Task: estimate the HSEsol result for Cu7P (space group Fm-3m).
Answer: mean density of states in a window of roughly ±0.4 eV centred on E_F 0.175 states/eV per atom

Task: estimate the r²SCAN+SOC result for a Nb_{Ti} center in Cu4RhTi (space group F-43m) (1 in 4).
Answer: mean density of states in a window of roughly ±0.4 eV centred on E_F 0.562 states/eV per atom

Task: estimate the AM05 result for W2Si (space group P-31m).
Answer: mean density of states in a window of roughly ±0.4 eV centred on E_F 0.459 states/eV per atom

Task: estimate the HSE06 result for a Zn_{Ni} center in CuNiTi4 (space group P4/mmm) (1 in 4).
Answer: mean density of states in a window of roughly ±0.4 eV centred on E_F 0.479 states/eV per atom